First-principles data

Calculations on S4 Se3 Te1 Ti4 (#156) (with the lattice vectors of Hf4S4Se3Te) with r2SCAN+D3(BJ) yield a mean distance to the nearest neighbour of 2.539 Å and a mean distance from the Ti site to its 6 nearest neighbours of 2.563 Å.

Calculations on Ag1 In5 S7 Se1 (#160) (with the lattice vectors of Sc5AgSeS7) with DFT-HSE06 yield a mean distance to the nearest neighbour of 2.508 Å and a mean distance from the In site to its first shell of neighbours of 2.602 Å.

With DFT-PBEsol, we obtain for D019 Fe3Ge (up-down-up-down spin configuration) a mean distance to the nearest neighbour of 2.481 Å.

With DFT-r2SCAN, we obtain for Ni1 P2 Si1 (#115) (+1% biaxial strain parallel to (001), zero out-of-plane strain) a mean distance to the nearest neighbour of 2.218 Å, a shortest distance from Ni to its first shell of neighbours of 2.204 Å and a longest distance from Ni to its first shell of neighbours of 2.204 Å.

With DFT-PBEsol, we obtain for Ag1 Al2 Ni6 (#69) (with the lattice vectors of Pd6AgAl2) a mean distance to the nearest neighbour of 2.557 Å and a mean distance from the Ni site to its first shell of neighbours of 2.781 Å.

Calculations on Al3 Co8 Mg4 Si1 (#221) (with the lattice vectors of Mg4Rh8Al3Si) with DFT-r2SCAN yield a mean distance to the nearest neighbour of 2.564 Å and a mean distance from the Co site to its 14 nearest neighbours of 2.778 Å.

Calculations on ordered GaP0.2As0.8 (#44) (+3% biaxial strain parallel to (001), zero out-of-plane strain) with DFT-r2SCAN yield a mean distance to the nearest neighbour of 2.464 Å, a shortest distance from P to its first shell of neighbours of 2.413 Å and a longest distance from P to its first shell of neighbours of 2.446 Å.

Calculations on Co7 Nb2 (#12) (+1.6% biaxial strain parallel to (100), zero out-of-plane strain) with DFT-PBEsol yield a mean distance to the nearest neighbour of 2.382 Å, a shortest distance from Co to its first shell of neighbours of 2.256 Å and a longest distance from Co to its first shell of neighbours of 2.774 Å.

With DFT-HSE06, we obtain for 4H-ZnS (P63mc) (+5.4% shear strain between [0001] and [1-100]) a mean distance to the nearest neighbour of 2.340 Å, a shortest distance from S to its first shell of neighbours of 2.337 Å and a longest distance from S to its first shell of neighbours of 2.364 Å.

Calculations on MoAu5 (Cmmm) with DFT-r2SCAN (remark: not the ground state; doubtful) yield a mean distance to the nearest neighbour of 2.847 Å, a lattice constant b of 12.15 Å and a lattice constant c of 4.057 Å.

Calculations on a 2D sheet of ordered PbSe0.5Te0.5 with rev-vdW-DF2 yield a mean distance to the nearest neighbour of 2.969 Å, a height between the outermost atoms of 9.497 Å, a lattice constant a of 4.477 Å, a lattice constant b of 4.548 Å and a mean distance from the Pb site to its first shell of neighbours of 2.994 Å.

With DFT-r2SCAN, we obtain for luzonite Cu3AsS4 (+2.4% biaxial strain parallel to (100), zero out-of-plane strain) a mean distance to the nearest neighbour of 2.299 Å, a shortest distance from S to its first shell of neighbours of 2.288 Å and a longest distance from S to its first shell of neighbours of 2.336 Å.